Computed values

## reaction Mo(C2H5)Cp2Cl* → MoCp2Cl* + C2H5* on Mo(110)
rev-vdW-DF2 results
remark: a lower path, on which other bonds change too, may exist
Mo-C distance in the transition state (breaking bond): 3.48 Å
magnitude of the transition state's imaginary frequency (rigid slab): 242 cm-1
net Bader charge on the adsorbate in the transition state: -2.86 e
zero-point correction to the forward barrier: -0.08 eV

## a-Si₃N₄ with 4.3 NH₂/nm² and 4.3 NH/nm², reaction NH2* + nPrCOOH → C4H7O2* + NH3 (nPrCOOH = butanoic acid), 1.16 nm² cell, gas at 10 Pa
transition-state theory on optB88-vdW//r²SCAN+rVV10 results
remark: r2SCAN+rVV10 missed its lab check on sticking probabilities; its edge-sharing tetrahedra may be unusually reactive; one patch of a glass that a learned potential made; the slab has a lower form
Arrhenius activation energy of the reaction from the adsorbed state (250 °C): 0.92 eV
log10 of the rate constant of the reaction from the adsorbed state in s⁻¹ (250 °C): 4.2
log10 of the reverse rate constant in s⁻¹ (250 °C): 6.0
log10 of the reaction probability per collision (250 °C): -3.3

## the reaction Pt(MeCp)(CH3)3* + H* → Pt(CH3)3* + MeCpH* on Si-terminated PtSi(011) (axes b < a < c), MeCpH: 1-methylcyclopentadiene
harmonic transition-state theory on rev-vdW-DF2 results
remark: this method missed its lab check on barriers; the saddle is only one stage's, and another may be higher; a much lower path may exist; DFT didn't follow the whole path
log10 of the forward rate constant in s⁻¹ (200 °C, per site at unit coverages): -2.9
log10 of the forward rate constant in s⁻¹ (300 °C, per site at unit coverages): -0.4
log10 of the forward rate constant in s⁻¹ (400 °C, per site at unit coverages): 1.4
log10 of the backward rate constant in s⁻¹ (300 °C, per site at unit coverages): -17.3

## F⁻ formation from gaseous ClF₄ by electron-induced ion-pair dissociation, leaving ClF₃⁺
B2GP-PLYP-D3(BJ)//ωB97X-D3(BJ) results
remark: not checked against measurements
thermochemical threshold energy at 0 K: 9.62 eV

## N_O in a-InGaZnO₄ (cooling rate 270 K/ps), mean over sites
HSE06 (relaxed in HSE06) results
remark: a learned potential made the glass; not checked against measurements, and a related check on crystals missed; the RPA puts such levels lower in energy
transition level below conduction band (+1/-1): 0.89 eV

## atomic O adsorbed on InP(100)-(2×2), ending in P dimers with one H each, coverage 0.72 per nm²
r²SCAN+rVV10 results
remark: not checked against measurements; a bond of the surface opens
adsorption energy (negative if bound): -5.42 eV
adsorption energy (against half a free O2 molecule): -2.59 eV

## the Σ5 (310)[001] symmetric tilt grain boundary in fcc Cu, pulled along its normal at 0 K with the lateral lattice held, 40-site bicrystal 3.6 Å across at its narrowest with boundaries 12 Å apart, 450 eV cutoff
RPBE results
remark: not checked against measurements; usually a few % past an instability
ideal tensile strength (the highest normal stress): 12.7 GPa

## gas-phase ion-pair formation e⁻ + SnCl4(NCMe) → SnCl3(NCMe)⁺ + Cl⁻ + e⁻, NCMe: acetonitrile
r²SCAN-D4//ωB97X-D3(BJ) results
remark: not checked against measurements
thermochemical threshold energy at 0 K: 6.58 eV